Simulation summary

## PtNi3Si4 (space group #36), +2.25% shear strain between [100] and [010]
SCAN results
average DOS within approximately ±0.4 eV of the Fermi level: 0.277 states/eV per atom

## Fe2TlTe3 (space group Cmcm), spins 90° spiral
AM05 results
average DOS within approximately ±0.4 eV of the Fermi level: 0.709 states/eV per atom
max. atomic spin moment m_s: 1.966 μ_B
energy relative to the FM-initialized state: -30.12 meV per Fe atom

## CaTi2O4 (space group #63)
MS2 results
average DOS within approximately ±0.4 eV of the Fermi level: 0.407 states/eV per atom

## Ti3AlC2 (space group P63/mmc), -3% biaxial strain in the (11-20) plane, other dimensions held
r2SCAN+D3(BJ) results
average DOS within approximately ±0.4 eV of the Fermi level: 0.278 states/eV per atom
E(ε) − E(0): 32.83 meV atom⁻¹
average in-plane stress (tensile positive): -15.04 GPa

## TiSn2NbSe8 (space group #156)
OFR2 results
average DOS within approximately ±0.4 eV of the Fermi level: 0.305 states/eV per atom

## TiSn3S4Se4 (space group Pm), -3% uniaxial strain along [010]
rev-vdW-DF2 results
average DOS within approximately ±0.4 eV of the Fermi level: 0.209 states/eV per atom
E(ε) − E(0): 6.663 meV atom⁻¹
σ_uniaxial (tensile > 0): -2.972 GPa

## Cu7Fe (space group #139)
r2SCAN meta-GGA results
average DOS within approximately ±0.4 eV of the Fermi level: 0.543 states/eV per atom
max. atomic spin moment m_s: 2.962 μ_B

## NbMoCo (space group #8), at 7.5 GPa
r2SCAN meta-GGA results
average DOS within approximately ±0.4 eV of the Fermi level: 0.946 states/eV per atom

## PtAg (space group #59)
r2SCAN meta-GGA results
average DOS within approximately ±0.4 eV of the Fermi level: 0.407 states/eV per atom

## AgBiTe2 (space group R-3m), started as R-3m
vdW-DF-cx results
average DOS within approximately ±0.4 eV of the Fermi level: 0.223 states/eV per atom

## Hf4Zn2In5 (space group #10)
DFT-LDA results
average DOS within approximately ±0.4 eV of the Fermi level: 0.438 states/eV per atom

## Mg2Ga (space group #190)
GGA-PBEsol results
average DOS within approximately ±0.4 eV of the Fermi level: 0.355 states/eV per atom

## Cu2CoS3 (space group Pmmn), +1% uniaxial strain along [001], other dimensions held
DFT-LDA results
average DOS within approximately ±0.4 eV of the Fermi level: 0.708 states/eV per atom

## Hf2ZrNi4Ge2Si2 (space group #71)
r2SCAN meta-GGA results
average DOS within approximately ±0.4 eV of the Fermi level: 0.346 states/eV per atom
shear modulus (VRH average): 113.4 GPa
VRH Young's modulus: 280.6 GPa
Hill-averaged Poisson ratio: 0.237
speed of sound (longitudinal, polycrystalline): 5.941 km/s
v_t (polycrystal): 3.487 km/s

## GePbC2 (space group #156), at 2 GPa
DFT-LDA results
average DOS within approximately ±0.4 eV of the Fermi level: 0.120 states/eV per atom

## BaLuP2O8 (space group #164), at 2 GPa
r2SCAN+SOC results
average DOS within approximately ±0.4 eV of the Fermi level: 0.802 states/eV per atom

## MnFe8Ni3 (space group Pmmm), at 5 GPa
GGA-PBEsol results
average DOS within approximately ±0.4 eV of the Fermi level: 1.142 states/eV per atom
near-E_F spin polarization: -28.16 %
max. atomic spin moment m_s: 2.823 μ_B

## WCrPt6 (space group Pmm2)
GGA-PBEsol results
average DOS within approximately ±0.4 eV of the Fermi level: 0.947 states/eV per atom
max. atomic spin moment m_s: 2.431 μ_B

## V5S4Se6 (space group P3m1), -1.2% uniaxial strain along [1-100]
HSE06+D3(BJ) results
average DOS within approximately ±0.4 eV of the Fermi level: 0.416 states/eV per atom

## Ag3Cd2BiO6 (space group #12)
AM05 results
average DOS within approximately ±0.4 eV of the Fermi level: 0.242 states/eV per atom

## V4Se7S (space group P3m1), spins ferromagnetic
MS-PBEl results
average DOS within approximately ±0.4 eV of the Fermi level: 0.449 states/eV per atom
near-E_F spin polarization: 65.35 %
max. atomic spin moment m_s: 1.335 μ_B

## Sc5Ge3 (space group P63/mcm)
r2SCAN meta-GGA results
average DOS within approximately ±0.4 eV of the Fermi level: 0.575 states/eV per atom

## TiMoSi6C8 (space group #160), at 15 GPa
GFN1-xTB (tight binding) results
average DOS within approximately ±0.4 eV of the Fermi level: 0.361 states/eV per atom

## CoNi4Fe3 (space group #139), on the lattice of CoPt4Fe3
v2-sregTM results
remark: doubtful: the cells may be in different spin or electronic states, so their differences needn't come from the stated change
average DOS within approximately ±0.4 eV of the Fermi level: 0.888 states/eV per atom
near-E_F spin polarization: -49.39 %